When GaAlP2 (F-43m) is calculated with GGA-PBE, the ρ is 3.154 g/cm^3, the average nearest-neighbour interatomic distance is 2.383 Å and the lattice parameter a is 11.02 Å.
We ran GGA-PBEsol on ZrSi2Ge3 (Cm) and found that its ρ is 5.010 g/cm^3, its average nearest-neighbour interatomic distance is 2.447 Å, its lattice parameter a is 18.04 Å, its length of lattice vector b is 3.820 Å, its cell length c is 7.660 Å and its conventional unit cell angle β is 113.5 degrees.
We ran rev-vdW-DF2 on Zr2CTe2 (I4/mmm) and found that its ρ is 5.725 g/cm^3, its average nearest-neighbour interatomic distance is 2.547 Å, its lattice parameter a is 4.490 Å, its cell length c is 12.94 Å and its avg. NN distance at the Zr site (2 neighbors) is 2.245 Å.
When Al5Ti (C2/m) is calculated with GGA-PBE, the ρ is 3.086 g/cm^3, the average nearest-neighbour interatomic distance is 2.807 Å, the lattice parameter a is 14.60 Å, the length of lattice vector b is 2.903 Å, the cell length c is 4.924 Å and the conventional unit cell angle β is 109.5 degrees.
We ran GGA-PBEsol on ScAlAs2 (P4/mmm) and found that its ρ is 4.768 g/cm^3, its average nearest-neighbour interatomic distance is 2.661 Å, its lattice parameter a is 3.764 Å, its cell length c is 5.452 Å and its avg. NN distance at the As site (6 neighbors) is 2.683 Å.
We ran r²SCAN on Al4PAs3 (R3m) and found that its ρ is 3.393 g/cm^3, its average nearest-neighbour interatomic distance is 2.422 Å, its lattice parameter a is 3.977 Å, its cell length c is 38.98 Å and its avg. NN distance at the Al site (4 neighbors) is 2.436 Å.
We ran GGA-PBEsol on ZnPbSeTe (R3m) and found that its ρ is 7.838 g/cm^3, its average nearest-neighbour interatomic distance is 2.839 Å, its lattice parameter a is 4.131 Å, its cell length c is 20.61 Å and its avg. NN distance at the Pb site (6 neighbors) is 3.112 Å.
We ran GGA-PBEsol on Y2AsPSe8 (I-4m2) and found that its ρ is 4.575 g/cm^3, its average nearest-neighbour interatomic distance is 2.409 Å, its lattice parameter a is 9.314 Å, its cell length c is 7.661 Å and its mean distance between the Se site and its first-shell neighbors is 2.322 Å.
We ran GGA-PBE on Hg5S2Se3 (I-4m2) and found that its ρ is 7.414 g/cm^3, its average nearest-neighbour interatomic distance is 2.651 Å, its lattice parameter a is 4.359 Å, its cell length c is 30.74 Å and its avg. NN distance at the Hg site (4 neighbors) is 2.668 Å.
When Fe2CO (R-3m) is calculated with LDA, the ρ is 7.058 g/cm^3, the average nearest-neighbour interatomic distance is 1.966 Å, the lattice parameter a is 2.855 Å, the cell length c is 13.96 Å and the avg. NN distance at the Fe site (6 neighbors) is 2.025 Å.
We ran PBE+D3(BJ) on Sc2Sb2SeTe5 (Cm) and found that its ρ is 5.892 g/cm^3, its average nearest-neighbour interatomic distance is 2.853 Å, its lattice parameter a is 20.15 Å, its length of lattice vector b is 4.112 Å, its cell length c is 7.194 Å and its conventional unit cell angle β is 96.46 degrees.
In the lab, TaTe2 (monoclinic, C2/m) shows a density of 9.4 g/cm³ (298 K). When TaTe2 (P63/mmc) is calculated with PBE+D3(BJ), the ρ is 9.364 g/cm^3, the average nearest-neighbour interatomic distance is 2.790 Å, the lattice parameter a is 3.625 Å, the cell length c is 13.60 Å and the shortest Ta–X distance (X any atom) is 2.790 Å.
Experiment gives Al (Fm-3m) a density of 2.7 g/cm³ (cubic, 293 K) and a = 4.049 Å (cubic, 300 K). When alpha-Al is calculated with LDA, the ρ is 2.830 g/cm^3, the average nearest-neighbour interatomic distance is 2.818 Å, the lattice parameter a is 3.986 Å and the shortest Al–X distance (X any atom) is 2.818 Å.
When GeSn4C (Cm) is calculated with GGA-PBEsol, the ρ is 6.104 g/cm^3, the average nearest-neighbour interatomic distance is 2.293 Å, the lattice parameter a is 13.73 Å, the length of lattice vector b is 4.094 Å, the cell length c is 5.981 Å and the conventional unit cell angle β is 115.1 degrees.
When SnO2 (tetragonal, hexagonal or orthorhombic) is measured, the density is 6.95 g/cm³. When SnO2 (P6422) is calculated with r²SCAN, the ρ is 3.651 g/cm^3, the average nearest-neighbour interatomic distance is 1.928 Å, the lattice parameter a is 5.998 Å, the cell length c is 6.598 Å and the avg. NN distance at the Sn site (4 neighbors) is 1.928 Å.
When NiAg7 (Cmmm) is calculated with GGA-PBE, the ρ is 9.965 g/cm^3, the average nearest-neighbour interatomic distance is 2.847 Å, the lattice parameter a is 5.777 Å, the length of lattice vector b is 8.085 Å, the cell length c is 5.806 Å and the avg. NN distance at the Ag site (12 neighbors) is 2.886 Å.
When PdFeMn6 (Pm-3) is calculated with GGA-PBE (remark: not the ground state), the ρ is 8.866 g/cm^3, the average nearest-neighbour interatomic distance is 2.219 Å, the lattice parameter a is 4.516 Å and the avg. NN distance at the Pd site (12 neighbors) is 2.557 Å.
When InGaO2 (R3m) is calculated with PBE+D3(BJ), the ρ is 5.925 g/cm^3, the average nearest-neighbour interatomic distance is 2.043 Å, the lattice parameter a is 3.270 Å, the cell length c is 19.66 Å and the avg. NN distance at the O site (3 neighbors) is 2.043 Å.
In experiments on Hf (P63/mmc), the density is 13.3 g/cm³ (α) and a = 3.188, c = 5.042 Å (α, hcp, 273 K). When hcp Hf is calculated with GGA-PBE, the ρ is 13.20 g/cm^3, the average nearest-neighbour interatomic distance is 3.132 Å, the lattice parameter a is 3.202 Å, the cell length c is 5.056 Å and the avg. NN distance at the Hf site (12 neighbors) is 3.167 Å.
When NbV3S4Se4 (P-6m2) is calculated with PBE+D3(BJ), the ρ is 5.173 g/cm^3, the average nearest-neighbour interatomic distance is 2.433 Å, the lattice parameter a is 3.259 Å, the cell length c is 24.07 Å and the avg. NN distance at the Nb site (6 neighbors) is 2.456 Å.
Experiment gives CdP2O6 (orthorhombic, P212121) a density of 3.88 g/cm³ (X-ray diffraction). We ran GGA-PBEsol on CdP2O6 (C2/m) and found that its ρ is 4.918 g/cm^3, its average nearest-neighbour interatomic distance is 1.710 Å, its lattice parameter a is 8.560 Å, its length of lattice vector b is 3.484 Å, its cell length c is 6.841 Å and its conventional unit cell angle β is 116.5 degrees.
We ran r²SCAN on Zr2HfPb3Se9 (P3m1) and found that its ρ is 6.275 g/cm^3, its average nearest-neighbour interatomic distance is 2.655 Å, its lattice parameter a is 7.407 Å, its cell length c is 9.430 Å and its mean distance between the Se site and its first-shell neighbors is 2.715 Å.
When HfSn3O8 (P-42m) is calculated with GGA-PBEsol, the ρ is 8.141 g/cm^3, the average nearest-neighbour interatomic distance is 2.030 Å, the lattice parameter a is 5.041 Å, the cell length c is 5.320 Å and the mean distance between the Sn site and its first-shell neighbors is 2.156 Å.
We ran GGA-PBE on MnFe2Pt3 (P4/mmm) and found that its ρ is 14.54 g/cm^3, its average nearest-neighbour interatomic distance is 2.695 Å, its lattice parameter a is 2.775 Å, its cell length c is 11.15 Å and its avg. NN distance at the Pt site (12 neighbors) is 2.727 Å.